| formula | symmetry | system | functional | remark | result |
|---|---|---|---|---|---|
| gas-phase ion-pair formation e⁻ + [Cu(iPr-amd)]2 → Cu(iPr-amd)⁺ + Cu(iPr-amd)⁻ (rearranged) + e⁻ | - | iPr-amd: N,N'-diisopropylacetamidinato | PBE0-D3(BJ)//ωB97X-D3(BJ) | not checked against measurements | thermochemical onset at 0 K 9.93 eV |
| GaAs (gallium arsenide) | F-43m, cubic | B replacing Ga at the coherent twin interface with (111) twin plane, rotation twin, q = 0 | HSE06 on r²SCAN geometries (VASP) | not checked against measurements | segregation energy at the site closest to the fault plane (negative = bound) 0.043 eV; segregation energy at the lowest-energy site near the fault (negative = bound) -0.011 eV |